{"formula": "ZrTeF2", "sg": "P4/nmm", "xc": "r²SCAN", "net magnetic moment [μB/atom]": 0.00}
{"formula": "Na2Nb2As2O", "sg": "I4/mmm", "xc": "PBEsol", "net magnetic moment [μB/atom]": 0.00}
{"formula": "Ti2La2SiO9", "sg": "C2/m", "xc": "r²SCAN", "net magnetic moment [μB/atom]": 0.00}
{"formula": "AlInCdGeP4", "sg": "I-4", "xc": "HSE06", "net magnetic moment [μB/atom]": 0.00}
{"formula": "Nb4O5", "sg": "I4/m", "xc": "r2SCAN0", "net magnetic moment [μB/atom]": 0.00}
{"formula": "Nb8Ba8K8TeS31", "sg": "Pm", "xc": "HSEsol", "net magnetic moment [μB/atom]": 0.00}
{"formula": "Ga7Ir8Mg", "sg": "Pm-3m", "xc": "r²SCAN", "net magnetic moment [μB/atom]": 0.00}
{"formula": "Hf2CuGaGe2", "sg": "Immm", "xc": "r²SCAN", "net magnetic moment [μB/atom]": 0.00}
{"formula": "SbS", "sg": "P-3m1", "xc": "r2SCAN+D4", "net magnetic moment [μB/atom]": 0.00}
{"formula": "Na4Ga3Ge3O12(BH4)", "sg": "P-43n", "xc": "r²SCAN", "net magnetic moment [μB/atom]": 0.00}
{"formula": "BePd4I", "sg": "I4/mmm", "xc": "r²SCAN", "net magnetic moment [μB/atom]": 0.00}
{"formula": "brookite TiO2", "sg": "Pbca", "xc": "r²SCAN", "net magnetic moment [μB/atom]": 0.00}
{"formula": "CuSr2O2I2", "sg": "P4/mnc", "xc": "r2SCAN+U+rVV10", "net magnetic moment [μB/atom]": 0.00}
{"formula": "Bi4InTi3Rb2", "sg": "R-3m", "xc": "r2SCAN+rVV10", "remark": "the magnetic order is undecided", "net magnetic moment [μB/atom]": 0.20}
{"formula": "Al2Pd3Ba", "sg": "P6/mmm", "xc": "r²SCAN", "net magnetic moment [μB/atom]": 0.00}
{"formula": "beta-alumina-type Fe11KO17", "xc": "r2SCAN+U", "net magnetic moment [μB/atom]": 0.00}
{"formula": "Ba2In2B3N3", "sg": "P321", "xc": "r²SCAN", "net magnetic moment [μB/atom]": 0.00}
{"formula": "V2InNa3O8", "sg": "Pnnm", "xc": "r²SCAN", "net magnetic moment [μB/atom]": 0.00}
{"formula": "TaPaK2O6", "sg": "Fm-3m", "xc": "r²SCAN", "net magnetic moment [μB/atom]": 0.00}
{"formula": "La2GeTe", "sg": "P42/mmc", "xc": "r2SCAN+rVV10", "net magnetic moment [μB/atom]": 0.00}
{"formula": "RhCoTlO4", "sg": "Pnma", "xc": "r²SCAN", "net magnetic moment [μB/atom]": 0.00}
{"formula": "Pd2Ni13Ta5", "sg": "I4/m", "xc": "r²SCAN", "net magnetic moment [μB/atom]": 0.00}
{"formula": "YSbO2S", "sg": "Pnma", "xc": "HSE06+D3", "net magnetic moment [μB/atom]": 0.00}
{"formula": "TaSc2S6", "sg": "P-31m", "xc": "r2SCAN+D4", "net magnetic moment [μB/atom]": 0.00}
{"formula": "Hf15LaSr16O47F", "sg": "P1", "xc": "r2SCAN0", "net magnetic moment [μB/atom]": 0.00}
{"formula": "CsHf16C12Sb8", "sg": "P-3m1", "xc": "r2SCAN+rVV10", "net magnetic moment [μB/atom]": 0.00}
{"formula": "ordered W0.5Mo0.5S2", "sg": "Pc", "xc": "rev-vdW-DF2", "net magnetic moment [μB/atom]": 0.00}
{"formula": "Al4CoNa", "sg": "Pmma", "xc": "r²SCAN", "net magnetic moment [μB/atom]": 0.00}
{"formula": "ReMoSi3", "sg": "I4mm", "xc": "r²SCAN", "net magnetic moment [μB/atom]": 0.00}
{"formula": "Sr3InN3", "sg": "P63/m", "xc": "r²SCAN", "net magnetic moment [μB/atom]": 0.00}
{"formula": "WMg3N4", "sg": "P2/c", "xc": "HSE06", "net magnetic moment [μB/atom]": 0.00}
{"formula": "ordered Ba1.5Sr0.5C3", "sg": "P-1", "xc": "r2SCAN+rVV10", "net magnetic moment [μB/atom]": 0.00}